Simulation summary

initially bare amorphous HfO$_{2}$, then with 0.8 HBr per nm² added, recoil ejection of OH from the surface, OH launched as a whole along the outward normal, its O having 2 bonds to surface Hf and lying 1.17 Å below the outermost atom, 1.19 nm² surface cell, T = 0 K | r2SCAN (remark: not checked against measurements; a learned potential made the glass) | neutral OH removal energy at frozen geometry: 6.54 eV
pristine Si(100) in the p(2×2) buckled-dimer reconstruction after an uptake of 13.5 Br atoms nm⁻², recoil ejection of Br from the surface, topmost Br, bonded to 1 surface Si atom, initial velocity along the outward normal, 1.18 nm² supercell, T = 0 K | HSE06 on r²SCAN geometries (remark: the same calculation in r2SCAN missed its lab check on differences between elements' cohesive energies) | rigid dissociation energy for loss of neutral Br (no atoms relaxed): 3.56 eV